O vacancy with added NH near the interface of SiO2 on Si0.5Ge0.5(001) strained to Si, z = 0.3 Å into Si₀.₅Ge₀.₅, with z = 0 at interface 1 by HISS (remark: one site in one model; shallow levels aren't counted) -> charge state stable throughout the band gap of Si₀.₅Ge₀.₅ 0.00 e